With PBEsol, we obtain for SnGe2SSeTe (space group Cm) an average distance d_avg from Ge to the 3 nearest atoms of 2.644 Å and an average distance d_avg from Sn to the 3 nearest atoms of 2.900 Å.